Simulation summary

## Co3La2O9Sr (space group P-1)
r2SCAN+U results
μ_0M_s: 0.48 T